Calculated properties

Formula, Symmetry, Case, Functional, Remark, Result, expt.
VN, I4/mmm, -, DFT (PBE), -, theoretical density 6.175 g/cc; mean NN distance 2.057 Å; unit-cell parameter a 2.909 Å; unit-cell parameter c 4.127 Å; average distance from the V site to its 6 nearest neighbors 2.059 Å, "VN (cubic, Fm-3m): density 6.04 g/cm³"
aluminum orthoniobate, Cmmm, +2% [001] uniaxial strain, DFT (PBE), without LO-TO splitting, highest-frequency Γ mode without LO–TO splitting 803 1/cm, -
caesium silver bismuth chloride, P4/mmm, -, MACE-MPA-0 (machine-learned potential), -, formation energy from the elements -1.43 eV/atom, -
scandium orthotantalate, Pmn2₁, -, SevenNet-l3i5 (machine-learned potential), -, formation energy from the elements -3.12 eV/atom, -
WMo₃S₈, Imm2, +1% biaxial strain parallel to (010), PET-OMat-S+D3(BJ) (machine-learned potential), -, E(ε) − E(0) 2.994 meV per atom; mean in-plane stress (negative in compression) 2.641 GPa, -
BaSrTi2O6, I4mm, "+2.4% biaxial strain in the (001) plane, other dimensions held", DFT (PBEsol), -, conduction-band effective mass 0.61 m₀, -
zinc chromite, I4₁/amd, "(001) in-plane biaxial strain of +2.25%, no out-of-plane cell relaxation", PET-OMat-S (machine-learned potential), doubtful, E(ε) − E(0) 12.63 meV per atom; mean in-plane stress (negative in compression) 7.793 GPa, -
Si₃Ge₅, P3m1, -, GFN1-xTB (tight binding), -, volume 23.3 Å3/atom, -
Be2MnCo, Fm-3m, -, DFT (PBEsol), -, lowest zone-centre optic mode frequency (negative when imaginary) 253.7 1/cm, -
Sc2LuAlO6, R3, -, DFT (PBE), -, lowest zone-centre optic mode frequency (negative when imaginary) 152.1 1/cm; average electronic part of the relative permittivity 4.381; n_∞ (orientational average) 2.093; optical anisotropy Δn (n_e − n_o) -0.072, -
Y₂ScInN₄, I4/mmm, -2% biaxial strain parallel to (110), DFT (PBE), -, volume 13.2 Å3/atom, -
FePtGe₂, P2₁, -1.2% biaxial strain parallel to (001), DFT (PBE), -, largest on-site spin moment 1.708 μ_B; E(ε) − E(0) 1.870 meV per atom; mean in-plane stress (negative in compression) -1.667 GPa, -
Zn4S2SeTe, P3m1, P3m1 order with 10% unlike pairs, DFT (PBEsol), doubtful: it includes the strain energy of another functional's geometry, ΔE relative to the P3m1 ordered structure (20% unlike pairs) 0.248 meV per atom, -
Cd4SSeTe2, Pm, -, DFT-LDA, -, electronic DOS in a window of about ±0.2 eV centered on the Fermi energy 0.263 states/eV per atom, -
CsLiH₄SO₅, Cm, -, PBE0@PBE, -, computed band gap 6.48 eV, -
Fe₆Zn₂CSe, P4/mmm, -, MACE-MPA-0 (machine-learned potential), -, formation energy from the elements 0.50 eV/atom, -
Ga₂InP₃, P3m1, -2.25% biaxial strain parallel to (0001), GLLB-SC, doubtful, conduction-band effective mass 0.12 m₀, -
In₂AlNAs₂, Cm, -, PET-OMAD-S (machine-learned potential), -, formation energy from the elements -0.24 eV/atom, -
Mg₃PSb, P3m1, -, DFT (PBE), -, conduction-band effective mass 0.25 m₀, -
TiCoCuAl, Pmm2, -, optB86b-vdW, -, formation energy from the elements -0.22 eV/atom, -
CeC3O6H3, R3m, +2% biaxial strain in the (0001) plane, MACE-MPA-0 (machine-learned potential), -, E(ε) − E(0) 3.195 meV per atom; mean in-plane stress (negative in compression) 2.328 GPa, -
SrAu₂, P6/mmm, -1% biaxial strain parallel to (0001), DFT (PBE), without LO-TO splitting, highest-frequency Γ mode without LO–TO splitting 123 1/cm, -
Bi₂Sb₂S₃Se₃, R3m, -, revPBE+D3, -, conduction-band effective mass 0.20 m₀, -
K₂Zn₃P₂Br₂, Ima2, shear strain of +1.5% between the [001] and [100] directions, DFT (PBE), -, m_h* (harmonic average over directions) 1.147 m₀; E(ε) − E(0) -0.002 meV per atom; stress in shear -0.017 GPa, -
Ti₃V₃GeSi₂, P6̄2m, -, DFT (PBEsol), -, formation energy from the elements -0.59 eV/atom, -
titanium, I4/mmm, -, DFT (r2SCAN), -, electronic DOS in a window of about ±0.4 eV centered on the Fermi energy 1.765 states/eV per atom, -
LaLuAl₂O₆, I4̄2m, -, DFT (PBEsol), -, computed band gap 3.80 eV, -
MnPdNi6, P4/mmm, -, DFT (r2SCAN), -, theoretical density 9.254 g/cc; mean NN distance 2.518 Å; unit-cell parameter a 3.577 Å; unit-cell parameter c 7.202 Å; average distance from the Mn site to its 12 nearest neighbors 2.519 Å, -
rhombohedral perovskite potassium metaniobate, -, -1% biaxial strain parallel to (0001), DFT-LDA, -, conduction-band effective mass 0.50 m₀, -
YInF₆, P4/mmm, "(110) in-plane biaxial strain of +1.5%, no out-of-plane cell relaxation", DFT (PBEsol), -, conduction-band effective mass 0.57 m₀, -
Nb₄AsP₃, Cc, "Cc-ordered, unlike-pair fraction 50%", HSEsol, -, computed band gap 0.00 eV, -
Co₂InVO₆, Cmcm, -, DFT (r2SCAN), -, largest on-site spin moment 2.670 μ_B, -